Crystal & Case & Theory & Remark & Solute segregation energy, referenced to a substitutional site in bulk TaN (negative values favour segregation) [eV] \\
\hline
Si substituting for Ta at the (10-12) twin boundary in WC-type TaN & substituting for Ta 1.6 Å from the boundary plane, one solute atom per 0.69 nm² & r2SCAN meta-GGA & not checked against measurements & -0.37 \\